First-principles data

formula; space group; method; remark; total magnetic moment per atom [μB/atom]
ZnIn2S4; P63mc; r²SCAN+rVV10; -; 0.00
CsBe4AsP2; P4/mmm; r²SCAN+rVV10; -; 0.00
ZnGeAs2; P-4m2; r2SCAN; -; 0.00
molybdite (MoO3); -; r²SCAN+rVV10; -; 0.00
Ba2RhTaSe6; P-3m1; r2SCAN; -; 0.00
Be4TeO7; F-43m; r2SCAN; -; 0.00
Y2SeS2; Pnma; r2SCAN; -; 0.00
KIr(PO4)2; C2/m; r2SCAN; -; 0.00
HoNbBS; P63mc; PBE; 4f moments left out; 0.00
CsY2Au2; I4/mmm; PBE; -; 0.00
K2Mn2(SeO3)3; R3m; r²SCAN+U; -; 0.00
Cs5GdS4; P-42c; PBE; -; 0.70
NbC; P63/mmc; r2SCAN; -; 0.00
Yb3Ag4; R-3; r2SCAN; -; 0.00
Mg2ScOsO6; C2/m; r2SCAN; -; 0.00
Cu2MnCl4; I-4; r²SCAN+U; -; 0.00